DFT results

Calculations on TiNbCN [I-4m2] with DFT (r2SCAN) (remark: doubtful: it includes the strain energy of another functional's geometry) yield a mixing energy relative to TiNbN$_2$ and TiNbC$_2$ in the P4/mmm structure of -39.21 meV per atom.
Calculations on Ti$_2$Nb$_2$CN$_3$ [I4/mmm, tetragonal] with MS2 (remark: doubtful: it includes the strain energy of another functional's geometry) yield a mixing energy relative to TiNbN$_2$ and TiNbC$_2$ in the P4/mmm structure of -25.71 meV per atom.